Calculations on ScGe2TaO8 (I-4m2, No. 119) with r²SCAN shifted to the HSE06 gap yield an E_onset (direct absorption, α = 1/μm) of 5.97 eV, a calculated absorption onset energy minus bandgap of 0.40 eV, an E_onset (direct absorption, α = 10/μm) of 6.08 eV, a linear absorption coefficient (direct transitions, 589 nm) of 0.00 per μm and an ideal solar cell efficiency η (thickness L = 0.5 μm, direct absorption) of 0.0 %. With r²SCAN shifted to the HSE06 gap, we obtain for RbGd(SeO4)2 (C2/m) an E_onset (direct absorption, α = 1/μm) of 6.44 eV, a calculated absorption onset energy minus bandgap of 0.35 eV, an E_onset (direct absorption, α = 10/μm) of 7.03 eV, a linear absorption coefficient (direct transitions, 589 nm) of 0.00 per μm and an ideal solar cell efficiency η (thickness L = 0.5 μm, direct absorption) of 0.0 %. With r²SCAN+U shifted to the HSE06 gap, we obtain for BiCr(PO4)2 (P-3m1) an E_onset (direct absorption, α = 1/μm) of 5.18 eV, a calculated absorption onset energy minus bandgap of 0.34 eV, an E_onset (direct absorption, α = 10/μm) of 5.60 eV, a linear absorption coefficient (direct transitions, 589 nm) of 0.00 per μm and an ideal solar cell efficiency η (thickness L = 0.5 μm, direct absorption) of 0.0 %. With r²SCAN+rVV10 shifted to the HSE06 gap, we obtain for Cs2SrCd2S4 (C2/m, No. 12) an E_onset (direct absorption, α = 1/μm) of 3.05 eV, a calculated absorption onset energy minus bandgap of 0.09 eV, an E_onset (direct absorption, α = 10/μm) of 4.23 eV, a linear absorption coefficient (direct transitions, 589 nm) of 0.00 per μm and an ideal solar cell efficiency η (thickness L = 0.5 μm, direct absorption) of 3.9 %. Calculations on K4U5O15(TeO3)2 (P-1, No. 2) with r²SCAN shifted to the HSE06 gap yield an E_onset (direct absorption, α = 1/μm) of 3.86 eV, a calculated absorption onset energy minus bandgap of 0.07 eV, an E_onset (direct absorption, α = 10/μm) of 4.65 eV, a linear absorption coefficient (direct transitions, 589 nm) of 0.00 per μm and an ideal solar cell efficiency η (thickness L = 0.5 μm, direct absorption) of 0.2 %. With r²SCAN+U shifted to the HSE06 gap, we obtain for NiAu2F8 (P2_1/c, No. 14) an E_onset (direct absorption, α = 1/μm) of 4.11 eV, a calculated absorption onset energy minus bandgap of 0.25 eV, an E_onset (direct absorption, α = 10/μm) of 4.99 eV, a linear absorption coefficient (direct transitions, 589 nm) of 0.00 per μm and an ideal solar cell efficiency η (thickness L = 0.5 μm, direct absorption) of 0.0 %. Calculations on CsLi2BiI6 (R-3) with r²SCAN+rVV10 shifted to the HSE06 gap yield an E_onset (direct absorption, α = 1/μm) of 3.78 eV, a calculated absorption onset energy minus bandgap of 0.10 eV, an E_onset (direct absorption, α = 10/μm) of 3.81 eV, a linear absorption coefficient (direct transitions, 589 nm) of 0.00 per μm and an ideal solar cell efficiency η (thickness L = 0.5 μm, direct absorption) of 0.3 %. Calculations on Bi2(SO4)3 (R-3c, No. 167) with r²SCAN shifted to the HSE06 gap yield an E_onset (direct absorption, α = 1/μm) of 5.41 eV, a calculated absorption onset energy minus bandgap of 0.03 eV, an E_onset (direct absorption, α = 10/μm) of 5.86 eV, a linear absorption coefficient (direct transitions, 589 nm) of 0.00 per μm and an ideal solar cell efficiency η (thickness L = 0.5 μm, direct absorption) of 0.0 %. With r²SCAN shifted to the HSE06 gap, we obtain for titanite-type CaAlTaO5 an E_onset (direct absorption, α = 1/μm) of 5.87 eV, a calculated absorption onset energy minus bandgap of 0.29 eV, an E_onset (direct absorption, α = 10/μm) of 6.17 eV, a linear absorption coefficient (direct transitions, 589 nm) of 0.00 per μm and an ideal solar cell efficiency η (thickness L = 0.5 μm, direct absorption) of 0.0 %. Calculations on C14H12N4 (P-1, No. 2) with r²SCAN+rVV10 shifted to the HSE06 gap yield an E_onset (direct absorption, α = 1/μm) of 3.51 eV, a calculated absorption onset energy minus bandgap of 0.01 eV, an E_onset (direct absorption, α = 10/μm) of 3.64 eV, a linear absorption coefficient (direct transitions, 589 nm) of 0.00 per μm and an ideal solar cell efficiency η (thickness L = 0.5 μm, direct absorption) of 1.2 %. Calculations on ordered Sr0.5Ca0.5Se (P4/nmm, No. 129) with r²SCAN+rVV10 shifted to the HSE06 gap yield an E_onset (direct absorption, α = 1/μm) of 3.70 eV, a calculated absorption onset energy minus bandgap of 0.70 eV, an E_onset (direct absorption, α = 10/μm) of 3.86 eV, a linear absorption coefficient (direct transitions, 589 nm) of 0.00 per μm and an ideal solar cell efficiency η (thickness L = 0.5 μm, direct absorption) of 0.7 %. With r²SCAN shifted to the HSE06 gap, we obtain for LuBiV2O8 (I-4m2) an E_onset (direct absorption, α = 1/μm) of 4.25 eV, a calculated absorption onset energy minus bandgap of 0.33 eV, an E_onset (direct absorption, α = 10/μm) of 4.28 eV, a linear absorption coefficient (direct transitions, 589 nm) of 0.00 per μm and an ideal solar cell efficiency η (thickness L = 0.5 μm, direct absorption) of 0.0 %. Calculations on β-quartz BeF2 with r²SCAN shifted to the HSE06 gap yield an E_onset (direct absorption, α = 1/μm) of 11.17 eV, a calculated absorption onset energy minus bandgap of 0.74 eV, an E_onset (direct absorption, α = 10/μm) of 11.53 eV, a linear absorption coefficient (direct transitions, 589 nm) of 0.00 per μm and an ideal solar cell efficiency η (thickness L = 0.5 μm, direct absorption) of 0.0 %. With r²SCAN+U shifted to the HSE06 gap, we obtain for K4Fe2O5 (P2_1/c, No. 14) an E_onset (direct absorption, α = 1/μm) of 4.41 eV, a calculated absorption onset energy minus bandgap of 0.14 eV, an E_onset (direct absorption, α = 10/μm) of 4.50 eV, a linear absorption coefficient (direct transitions, 589 nm) of 0.00 per μm and an ideal solar cell efficiency η (thickness L = 0.5 μm, direct absorption) of 0.0 %. With r²SCAN+U shifted to the HSE06 gap, we obtain for MnGa2TeO8 (Cmmm) an E_onset (direct absorption, α = 1/μm) of 3.47 eV, a calculated absorption onset energy minus bandgap of 0.50 eV, an E_onset (direct absorption, α = 10/μm) of 4.13 eV, a linear absorption coefficient (direct transitions, 589 nm) of 0.00 per μm and an ideal solar cell efficiency η (thickness L = 0.5 μm, direct absorption) of 2.1 %. With r²SCAN+rVV10 shifted to the HSE06 gap, we obtain for NaLaCdBr6 (P-31c, No. 163) an E_onset (direct absorption, α = 1/μm) of 4.69 eV, a calculated absorption onset energy minus bandgap of 0.10 eV, an E_onset (direct absorption, α = 10/μm) of 5.02 eV, a linear absorption coefficient (direct transitions, 589 nm) of 0.00 per μm and an ideal solar cell efficiency η (thickness L = 0.5 μm, direct absorption) of 0.0 %.